[GGA-PBE] (100)-oriented monoclinic Ge₂Si surface (space group C2/m), 17.8 Å film, hydrogen-capped: ionization potential = 4.30 eV
[GGA-PBE] tetragonal RbZn₄As₃ (space group P4/mmm), Ca on the Rb site, 1 in 4: lattice constant a = 4.255 Å, lattice constant c = 10.24 Å, mean distance from the doped site to its 20 nearest neighbours = 4.030 Å, change in volume per atom = -0.677 %